A Pt dopant on a Co site in cubic Co2Ta (space group Fd-3m) (1 of 16 replaced) was studied in DFT-PBEsol, where its a-axis length equals 6.685 Å, its average nearest-neighbor distance at the 6-coordinate dopant site equals 2.444 Å and its ΔV/V (per-atom volumes) equals 2.103 %.